DFT results

We ran HSE06 on InGa5N6 in No. 156 and found that its calculated minimum direct band gap is 2.037 eV.